First-principles data

| compound | space group | method | mean magnitude of the group velocity on the Fermi surface [10⁵ m/s] |
|---|---|---|---|
| cubic Rh2CuV | Fm-3m, No. 225 | vdW-DF-cx | 2.652 |